{"compound": "CTiW", "space_group": "Pna21", "system": "-0.75% biaxial strain parallel to (001)", "method": "MACE-MPA-0 (machine-learned potential)", "average volume per atom [A^3/atom]": 12.6}
{"compound": "Cu5Ni2", "space_group": "C2/m", "system": "-3% biaxial strain parallel to (001)", "method": "PET-OMat-S (machine-learned potential)", "energy relative to the unstrained structure [meV per atom]": 15.78, "average in-plane stress (σxx + σyy)/2 (tensile > 0) [GPa]": -7.760}